DFT results

[DFT (r2SCAN)] NiGeSe (Pca21, #29): absolute value of eQV_zz/h at the germanium nucleus = 48.7 MHz, highest-frequency Ge NQR line = 8.09 MHz, Se-site V_zz = 1.99 ×10²¹ V/m², selenium electric field gradient (EFG) asymmetry parameter = 0.66
[DFT (r2SCAN)] Sr2TiRuO6 (P4/mmm, #123): absolute value of eQV_zz/h at the titanium nucleus = 2.42 MHz, highest-frequency Ti NQR line = 0.519 MHz, Ru-site V_zz = -3.57 ×10²¹ V/m², ruthenium electric field gradient (EFG) asymmetry parameter = 0.00, absolute value of eQV_zz/h at the ruthenium nucleus = 39.7 MHz, highest-frequency Ru NQR line = 11.9 MHz
[DFT (r2SCAN)] BaFeCoAs2 (I-4m2): absolute value of eQV_zz/h at the arsenic nucleus = 13.0 MHz, highest-frequency As NQR line = 7.34 MHz
[r²SCAN+U+rVV10] KLiCo2Cl6 (C2/c, #15): absolute value of eQV_zz/h at the lithium nucleus = 0.107 MHz, highest-frequency Li NQR line = 0.060 MHz, Co-site V_zz = 2.00 ×10²¹ V/m², cobalt electric field gradient (EFG) asymmetry parameter = 0.69, absolute value of eQV_zz/h at the cobalt nucleus = 20.3 MHz, highest-frequency Co NQR line = 4.14 MHz
[DFT (r2SCAN)] Na2Cr2SnS6 (C2/m): absolute value of eQV_zz/h at the chromium nucleus = 1.50 MHz, highest-frequency Cr NQR line = 0.755 MHz, Sn-site V_zz = -4.51 ×10²¹ V/m², tin electric field gradient (EFG) asymmetry parameter = 0.36
[DFT (r2SCAN)] Sc2NiGeSi (C2/m, #12): absolute value of eQV_zz/h at the germanium nucleus = 47.2 MHz, highest-frequency Ge NQR line = 7.74 MHz, Si-site V_zz = 2.52 ×10²¹ V/m², silicon electric field gradient (EFG) asymmetry parameter = 0.96
[DFT (r2SCAN)] Zr3RuS6 (R-3, #148): absolute value of eQV_zz/h at the sulfur nucleus = 8.87 MHz, highest-frequency S NQR line = 4.64 MHz
[DFT (r2SCAN)] CaLa2Rh (P63/mmc, #194): absolute value of eQV_zz/h at the lanthanum nucleus = 8.37 MHz, highest-frequency La NQR line = 1.79 MHz, Rh-site V_zz = -1.06 ×10²¹ V/m², rhodium electric field gradient (EFG) asymmetry parameter = 0.00
[r²SCAN+rVV10] Rb2CdGaSb2 (Ibam): absolute value of eQV_zz/h at the antimony nucleus = 132 MHz, highest-frequency Sb NQR line = 37.9 MHz
[DFT (r2SCAN)] Ba4MgGe2N6 (Fddd, #70): absolute value of eQV_zz/h at the germanium nucleus = 37.8 MHz, highest-frequency Ge NQR line = 6.19 MHz
[DFT (r2SCAN)] HfZrFeGe2 (C2/m, #12): absolute value of eQV_zz/h at the zirconium nucleus = 15.5 MHz, highest-frequency Zr NQR line = 4.33 MHz, Fe-site V_zz = 2.83 ×10²¹ V/m², iron electric field gradient (EFG) asymmetry parameter = 0.48
[r²SCAN+rVV10] CsLa2CuTeS3 (Cmcm): absolute value of eQV_zz/h at the lanthanum nucleus = 19.9 MHz, highest-frequency La NQR line = 4.03 MHz, Cu-site V_zz = -1.16 ×10²¹ V/m², copper electric field gradient (EFG) asymmetry parameter = 0.91, absolute value of eQV_zz/h at the copper nucleus = 6.20 MHz, highest-frequency Cu NQR line = 3.50 MHz
[r²SCAN+rVV10] C20H20N2NiO10 (P-1, #2): absolute value of eQV_zz/h at the nickel nucleus = 13.0 MHz, highest-frequency Ni NQR line = 6.53 MHz
[DFT (r2SCAN)] TiMnRh6 (P4/mmm): absolute value of eQV_zz/h at the manganese nucleus = 4.43 MHz, highest-frequency Mn NQR line = 1.33 MHz
[r²SCAN+rVV10] Tm6CoBi2 (P-62m, #189): absolute value of eQV_zz/h at the bismuth nucleus = 64.4 MHz, highest-frequency Bi NQR line = 10.7 MHz
[r²SCAN+U] SrLaCoO4 (Cmcm, #63): absolute value of eQV_zz/h at the lanthanum nucleus = 39.2 MHz, highest-frequency La NQR line = 8.35 MHz, Co-site V_zz = -0.94 ×10²¹ V/m², cobalt electric field gradient (EFG) asymmetry parameter = 0.18, absolute value of eQV_zz/h at the cobalt nucleus = 9.52 MHz, highest-frequency Co NQR line = 2.03 MHz
[DFT (r2SCAN)] RuPdZnGa (Pmmm, #47): absolute value of eQV_zz/h at the palladium nucleus = 80.6 MHz, highest-frequency Pd NQR line = 22.0 MHz, Zn-site V_zz = 3.26 ×10²¹ V/m², zinc electric field gradient (EFG) asymmetry parameter = 0.01, absolute value of eQV_zz/h at the zinc nucleus = 9.60 MHz, highest-frequency Zn NQR line = 2.88 MHz
[DFT (r2SCAN)] La2Zr2O5S2 (I4/mmm, #139): absolute value of eQV_zz/h at the zirconium nucleus = 19.8 MHz, highest-frequency Zr NQR line = 5.93 MHz, S-site V_zz = 0.45 ×10²¹ V/m², sulfur electric field gradient (EFG) asymmetry parameter = 0.00, absolute value of eQV_zz/h at the sulfur nucleus = 0.758 MHz, highest-frequency S NQR line = 0.379 MHz
[r²SCAN+rVV10] Nb3ICl7 (P3m1, #156): absolute value of eQV_zz/h at the iodine nucleus = 294 MHz, highest-frequency I NQR line = 88.2 MHz
[DFT (r2SCAN)] CaIn2P2 (P63/mmc): absolute value of eQV_zz/h at the indium nucleus = 191 MHz, highest-frequency In NQR line = 31.9 MHz, P-site V_zz = -2.33 ×10²¹ V/m², phosphorus electric field gradient (EFG) asymmetry parameter = 0.00
[DFT (r2SCAN)] Ca2PtZn3 (P63/mmc, #194): absolute value of eQV_zz/h at the zinc nucleus = 8.95 MHz, highest-frequency Zn NQR line = 2.40 MHz
[DFT (r2SCAN)] LuCuS2 (Pnma, #62): absolute value of eQV_zz/h at the copper nucleus = 17.2 MHz, highest-frequency Cu NQR line = 8.66 MHz
[r²SCAN+rVV10] CsRbGa2Br8 (R-3): absolute value of eQV_zz/h at the rubidium nucleus = 0.539 MHz, highest-frequency Rb NQR line = 0.270 MHz, Ga-site V_zz = -0.76 ×10²¹ V/m², gallium electric field gradient (EFG) asymmetry parameter = 0.00, absolute value of eQV_zz/h at the gallium nucleus = 3.13 MHz, highest-frequency Ga NQR line = 1.57 MHz
[DFT (r2SCAN)] NbNiPd (Pmmn, #59): absolute value of eQV_zz/h at the nickel nucleus = 9.00 MHz, highest-frequency Ni NQR line = 4.79 MHz, Pd-site V_zz = 7.15 ×10²¹ V/m², palladium electric field gradient (EFG) asymmetry parameter = 0.13, absolute value of eQV_zz/h at the palladium nucleus = 114 MHz, highest-frequency Pd NQR line = 34.1 MHz